Calculated properties

PBE gives tetragonal CeAsS [P4/nmm] a magnetic moment of 0.22 μ_B/atom.
PBE gives cubic Mn<sub>8</sub>V<sub>6</sub>Be<sub>15</sub> [Fm-3m] a magnetic moment of 0.00 μ_B/atom.